Simulation summary

Compound	Symmetry	Functional	Result
Al1 Bi1 Se2	C2/c, monoclinic	DFT-r2SCAN	D(E) averaged from about 0.4 eV below to about 0.4 eV above E_F 0.117 states/eV per atom; frequency of the highest optical mode at Γ in the computed cell 363.0 cm⁻¹
Pt2 Rh1 Zn1	C2/m, monoclinic	DFT-HSE06	D(E) averaged from about 0.4 eV below to about 0.4 eV above E_F 0.530 states/eV per atom